Computed values

* 3C-SiC(110)/WGe<sub>2</sub> interface: r²SCAN interface energy per unit area 2.58 J/m2
* ML ZrS<sub>2</sub>/Ti<sub>2</sub>CCl<sub>2</sub> interface: r2SCAN+rVV10 with HSE06 band edges (remark: this method failed a lab check: a barrier's change between two contacts, against spectra) n-SBH 0.254 eV, p-SBH 1.732 eV
* P63/mmc AuSn(10-11) on P4/nmm LaOBr(001): r2SCAN+rVV10 with HSE06 band edges (remark: this method failed a lab check: a barrier's change between two metals on one substrate) n-SBH 1.75 eV, p-SBH 3.28 eV
* ML SnS/PdTe<sub>2</sub> interface: r2SCAN+rVV10 rigid work of separation 0.396 J/m2, interlayer spacing at the contact 3.13 Å, contact work function 4.806 eV, ΔE<sub>vac</sub> on adding the sheet -0.425 eV
* phosphorus substituting for arsenic at the Pd(001)/GaAs(001) interface, 1.56 × 10¹⁴ atoms per square centimeter: r²SCAN (remark: an idealized interface; this method failed its lab check on Si and Ge) E<sub>rel</sub> (As site, GaAs interior, main interface site = 0) 0.03 eV, energy on the As site in the eighth atomic layer of GaAs relative to the main interface site 0.03 eV, ΔE vs. main interface site (As site, GaAs atomic layer 4) 0.04 eV, relative energy (As site in the 2nd atomic layer of GaAs vs. main interface site) 0.00 eV
* Ti(0001) on CaF2(111) (fluorite structure): r2SCAN+rVV10 with HSE06 band edges n-SBH 2.46 eV
* Cmcm ZrSi2(021) on P21/m ZrSe3(001): r2SCAN+rVV10 shortest interatomic distance across the interface 2.30 Å, interface dipole (ID) 0.05 eV
* SnS on MoTe2: HSE06 with r2SCAN's spin-orbit shift calculated E<sub>g</sub>(MoTe<sub>2</sub>) 1.367 eV, calculated E<sub>g</sub>(SnS) 2.126 eV
* 4H-SiC channel with an a-Al<sub>0.5</sub>Dy<sub>0.5</sub>O<sub>1.09</sub>N<sub>0.27</sub> dielectric: r2SCAN with hybrid band edges (remark: a learned potential made the glass; this method failed a lab check: barrier for electrons; 4f levels left out) conduction band lineup (Al<sub>0.5</sub>Dy<sub>0.5</sub>O<sub>1.09</sub>N<sub>0.27</sub> measured from 4H-SiC) 0.218 eV
* P213 CoSi(100) on Pm-3m LaCd(100): r2SCAN+rVV10 ideal work of separation (W<sub>sep</sub>) 3.06 J/m2, shortest interatomic distance across the interface 2.60 Å, work function of CoSi minus that of LaCd 1.76 eV
* Bi<sub>2</sub>O<sub>2</sub>S(110)/CaUO<sub>4</sub>(01-12) interface: r2SCAN+rVV10 with HSE06 band edges valence band lineup (Bi<sub>2</sub>O<sub>2</sub>S measured from CaUO<sub>4</sub>) 2.29 eV
* AlInP<sub>2</sub>(112) [zincblende (110)]/AlGaAs<sub>2</sub>(112) [zincblende (110)] interface, fit 2: r2SCAN+rVV10 with dielectric-dependent hybrid r2SCAN band edges (remark: not checked against measurements) valence band lineup (AlInP<sub>2</sub> measured from AlGaAs<sub>2</sub>) -0.42 eV, conduction band lineup (AlInP<sub>2</sub> measured from AlGaAs<sub>2</sub>) 0.09 eV